Simulation summary

[GGA-PBEsol] tungsten nitride (WN) [P63mc], (0001) in-plane biaxial strain of -3.6%: perpendicular strain ε⊥ along the (0001) normal = 2.502 %
[GGA-PBEsol] ordered AlP0.5As0.5 [R3m], (0001) in-plane biaxial strain of +3%: perpendicular strain ε⊥ along the (0001) normal = -1.559 %
[GGA-PBEsol] ordered Hf0.2Ti0.8N [R-3m], (0001) in-plane biaxial strain of -1%: perpendicular strain ε⊥ along the (0001) normal = 0.787 %
[GGA-PBE] NaLiNb2O6 [R3], -0.8% biaxial strain in the (0001) plane: perpendicular strain ε⊥ along the (0001) normal = 0.423 %
[PBE+D3(BJ)] 1T-TiSe2, (0001) in-plane biaxial strain of +2%: perpendicular strain ε⊥ along the (0001) normal = -0.943 %
[r²SCAN] Zn3TlPAs2 [P-6m2], (0001) in-plane biaxial strain of +0.5%: perpendicular strain ε⊥ along the (0001) normal = -0.411 %
[GGA-PBEsol] AlVN2H [P-6m2], (0001) in-plane biaxial strain of +2%: perpendicular strain ε⊥ along the (0001) normal = -0.314 %
[PBE+D3(BJ)] molybdenum rhenium sulfide (Mo3ReS8) [P-6m2], (0001) in-plane biaxial strain of +3%: perpendicular strain ε⊥ along the (0001) normal = -1.148 %
[rev-vdW-DF2] zirconium molybdenum sulfide (ZrMoS4) [P-6m2], (0001) in-plane biaxial strain of +2%: perpendicular strain ε⊥ along the (0001) normal = -0.770 %
[rVV10] NbWTa2S3Te3Se2 [P3m1], (0001) in-plane biaxial strain of -3%: perpendicular strain ε⊥ along the (0001) normal = 1.223 %
[rev-vdW-DF2] Ga2AsBr [R3m], (0001) in-plane biaxial strain of +0.5%: perpendicular strain ε⊥ along the (0001) normal = -0.357 %
[rev-vdW-DF2] hexagonal BN, (0001) in-plane biaxial strain of -2.25%: perpendicular strain ε⊥ along the (0001) normal = -0.406 %
[GGA-PBE] Mn-Ir-Al-Sn compound Mn3IrAl3Sn [P-6m2], (0001) in-plane biaxial strain of -2.4%: perpendicular strain ε⊥ along the (0001) normal = 1.497 %
[r²SCAN] Hf2WMo3N6 [P3m1], -2.25% biaxial strain in the (0001) plane: perpendicular strain ε⊥ along the (0001) normal = 1.268 %
[GGA-PBEsol] In5Ga2PAs6 [R3m], -1.5% biaxial strain in the (0001) plane: perpendicular strain ε⊥ along the (0001) normal = 0.904 %
[GGA-PBEsol] yttrium scandium indium nitride (Y2Sc3In2N7) [R3m], (0001) in-plane biaxial strain of -0.5%: perpendicular strain ε⊥ along the (0001) normal = 0.275 %
[GGA-PBEsol] strontium hafnium titanium oxide (Sr3HfTi2O9) [P-3m1], (0001) in-plane biaxial strain of +1.5%: perpendicular strain ε⊥ along the (0001) normal = -1.063 %
[GGA-PBEsol] tungsten cobalt nickel silicide (WCo2Ni2Si7) [R3m], (0001) in-plane biaxial strain of +0.5%: perpendicular strain ε⊥ along the (0001) normal = -0.385 %
[GGA-PBE] ordered Sn0.1Ge0.1Si0.8 [R3m], (0001) in-plane biaxial strain of +1.5%: perpendicular strain ε⊥ along the (0001) normal = -0.559 %
[r²SCAN] HfMoSi2C4 [P3m1], (0001) in-plane biaxial strain of -3%: perpendicular strain ε⊥ along the (0001) normal = 1.683 %
[GGA-PBEsol] zirconium aluminum carbide (Zr5Al2C3) [R-3m], (0001) in-plane biaxial strain of -0.5%: perpendicular strain ε⊥ along the (0001) normal = 0.281 %
[rev-vdW-DF2] PbGe2C [P3m1], (0001) in-plane biaxial strain of -2%: perpendicular strain ε⊥ along the (0001) normal = 1.275 %
[GGA-PBEsol] In6GaTe6Se [R3m], (0001) in-plane biaxial strain of +2%: perpendicular strain ε⊥ along the (0001) normal = -2.443 %
[GGA-PBE] MnGeO3 [R3c], (0001) in-plane biaxial strain of -1.2%: perpendicular strain ε⊥ along the (0001) normal = 1.036 %